First-principles data

With r2SCAN+rVV10, we obtain for a free-standing (100) film of 5 cation layers cut from cubic (Fm-3m) HfO2 (bare, held to its symmetry) (remark: not checked against measurements; keeps its phase only while its symmetry is held) a mean bond length in cation plane 1 from each surface, averaged over both sides of 2.074 Å, a mean bond length in cation plane 2 from each surface, averaged over both sides of 2.164 Å and a mean bond length in cation plane 3 from each surface, averaged over both sides of 2.187 Å.
With binary-encounter-Bethe (BEB) theory on Hartree-Fock orbitals with an ωB97M-V threshold, we obtain for gaseous GeF(NH2)3 (name: triaminofluorogermane) (remark: not checked against measurements) a peak electron-impact total ionization cross section (TICS) of 11.4 Å² and an electron energy at the ionization cross section maximum of 84 eV.
Calculations on solid Ru(tmeda)(acac)2 (molecular crystal, sp. gr. P-1, Z(primitive) = 2) with rev-vdW-DF2 yield an average ruthenium–oxygen bond length of 2.038 Å, an average ruthenium–nitrogen bond length of 2.159 Å, a closest approach of hydrogen atoms in different molecules of 2.11 Å, a closest approach of carbon and hydrogen atoms in different molecules of 2.77 Å and a closest approach of oxygen and hydrogen atoms in different molecules of 2.53 Å.
With r²SCAN, we obtain for a Ga atom (neighbours O at 1.87, 1.88 and 1.90 Å; nearest metal Ga at 2.99 Å; 1.87 Å from the defect) with the most spin in its sphere at an O vacancy (charge +1; the missing O was bonded to 3 Ga; nearest metals Ga at 1.9 Å, Ga at 2.2 Å, Ga at 2.3 Å, Ga at 3.3 Å and Ga at 3.4 Å) in Ga2O3 in the amorphous phase (remark: a learned potential made the glass; this form is never the stable one in HSE06) an atomic s spin population ρs in the PAW sphere of 0.159 electrons, a p-orbital spin population in the atom's PAW sphere of 0.125 electrons and a d component of the site-projected spin magnetisation (PAW sphere) of 0.005 electrons.
With PBE0-D3(BJ)/SMD//B3LYP-D4, we obtain for ethylenediamine-mediated hydrolysis of the organosilicate low-k model compound Si(CH3)(OH)2–OSiH3 at its Si–O bond in aqueous medium (3 added explicit waters, c(etchant) = 1 mol/L, along the associative path) (remark: this method missed its lab check; the change with temperature is unreliable) a log10 k (Eyring, per bond, k in s⁻¹, 80 °C, 1 M etchant) of 2.2.
Calculations on aniline adsorbed on Si(100)-(2×1), with one OH and one H on each dimer, and every OH on the same side of the row (molecular adsorbate, areal density 0.85 nm⁻²) with RPA+rSE@PBEsol//r2SCAN+rVV10 (remark: not checked against measurements) yield an energy of adsorption, negative when adsorption is favorable of -0.78 eV.
Calculations on the gas-phase reaction AsMe2I → AsMe2 + I with ωB97M(2)//PBE0-D3(BJ) yield a bond dissociation enthalpy at 298 K of 224.5 kJ/mol.
Calculations on an inhibitor layer of (dimethylamino)trimethylsilane (bound by SiMe3(NMe2) + H* → SiC3H9* + C2H7N) on amorphous WO3 with 4.1 OH/nm² (model of the native oxide on W) (inhibitor coverage 0.7 nm⁻² (molecules), 1.46 nm² cell) with r2SCAN+rVV10 (remark: one patch of a glass that a learned potential made; sensitive to the site) yield a surface coverage θ from the molecules' van der Waals radii of 0.22, a maximum pinhole diameter of 8.3 Å and an average adsorbate height above the surface (to the top atom of each molecule) of 3.4 Å.
With detailed balance with unit sticking on r2SCAN+rVV10//rev-vdW-DF2, we obtain for surface-bound SiH4 on silicon-terminated CoSi2(111) (remark: the same calculation in rev-vdW-DF2 missed its lab check on binding energies; an adsorbed state has a lower form, perhaps behind a barrier) a log10 k_des(200 °C) in s⁻¹ of 11.8, a log10 k_des(300 °C) in s⁻¹ of 12.0 and a log10 k_des(400 °C) in s⁻¹ of 12.1.
Calculations on a pair made of a nitrogen-on-oxygen substitution and an oxygen vacancy in wurtzite ZnO (q = +2, S = 1/2, approximate Cs symmetry) with PBEsol on HSE06 geometries yield an integrated spin density summed over all N sites of 0.45 electrons, an integrated spin density summed over all O sites of 0.35 electrons and an integrated spin density summed over all Zn sites of 0.20 electrons.
With PBE0-D3(BJ)//ωB97X-D3(BJ), we obtain for the gas-phase dissociative ionization e⁻ + MoCpCl(CO)2 → MoCl(CO)2⁺ + Cp + 2 e⁻ (remark: not checked against measurements; a ground state's spin is unsure) a thermochemical threshold Eth(0 K) of 11.83 eV.
Calculations on Ta4/Ti(0001) (most stable three-dimensional or standing geometry) with GGA-PBEsol (remark: the program warned about an electronic state; the slab's magnetism may be an artefact) yield a d_min(Ta-Ta) in the cluster of 2.50 Å, a min. distance to a surface titanium atom of 2.49 Å, a net Hirshfeld spin moment of the cluster of 0.0 μB and a metal–support adhesion energy of the whole cluster, with the free cluster held in its adsorbed shape (positive if bound) of 13.65 eV.